DFT results

At the TASK level, near-interface V_O, amorphous HfO2 on 1L WSe2 (2.5 Å into the amorphous HfO2 from interface 1, at a site bonded to 3 Hf) (remark: one site in one model; shallow levels aren't counted; the defect moves or rebonds away from this site; a lower structure may be missing) shows a stable charge across the gap of monolayer WSe2 of 2 e.